cubic RuTi (space group Pm-3m), Hf solute, rich limits from the elemental reference phases or the onset of spontaneous vacancy formation, neglecting secondary compound phases; RPBE on r²SCAN geometries (remark: the same calculation in r2SCAN missed its lab check; may not be converged with the cell's size; this route is in doubt); activation energy for Ru-vacancy-mediated diffusion at equilibrium under Ru-rich conditions, referenced to the most stable site: 9.82 eV; equilibrium activation energy for diffusion by the Ru vacancy mechanism, relative to its most stable site (Ti-rich limit): 5.38 eV